Simulation summary

* Ti5V3Si8 (space group Cmmm), +3% uniaxial strain along [001], other dimensions held: PBEsol near-Fermi-level density of states (DOS, window half-width ≈ 0.4 eV) 0.733 states/eV per atom, energy relative to the unstrained structure 8.608 meV/atom, longitudinal stress in uniaxial tension (+) or compression (−) 6.545 GPa
* As$_4$SeO (space group Pc), under an applied pressure of 2 GPa: PBEsol+D3(BJ) near-Fermi-level density of states (DOS, window half-width ≈ 0.4 eV) 0.323 states/eV per atom